Calculated properties

1. Mn2Au3Si (#129): r²SCAN formation energy -0.09 eV per atom
2. Cu5RuO4 (#2): r²SCAN formation energy -0.61 eV per atom
3. Cu2Ga5O2N (#9): r²SCAN formation energy -0.83 eV per atom
4. Y3MnO6 (#12): r2SCAN+U formation energy -3.41 eV per atom
5. Al2HfS5 (#164): r2SCAN+rVV10 formation energy -1.43 eV per atom
6. CuC (P6/mmm): r2SCAN+rVV10 formation energy 0.32 eV per atom
7. Pt3Ag3C4 (#147), NM calculation: r²SCAN formation energy 0.15 eV per atom
8. SrMo2O4 (#11): r²SCAN formation energy -2.32 eV per atom
9. MnFe4In5O15 (#63): r2SCAN+U formation energy -1.85 eV per atom
10. ZrSi2N4 (#144): r²SCAN formation energy -1.36 eV per atom
11. Bi2TeSe6 (#2): r2SCAN+rVV10 formation energy -0.22 eV per atom
12. LuOsPd (#1): r²SCAN formation energy -0.57 eV per atom
13. Ba2RhTaO6 (#225): r²SCAN formation energy -2.73 eV per atom
14. Mg2Mo3O8 (#186): r2SCAN+U formation energy -2.29 eV per atom
15. YMn3Co2 (#65): r²SCAN formation energy -0.06 eV per atom
16. NiCoMoS4 (#59): r2SCAN+rVV10 formation energy -0.67 eV per atom